Computed values

crystal  system  theory  remark  energy required to break the bond at T = 0 K [eV]
gas-phase dissociation SMe → CH3 + S  parent molecule: methanethiyl radical  B2GP-PLYP-D3(BJ)//ωB97X-D3(BJ)  not checked against measurements  3.00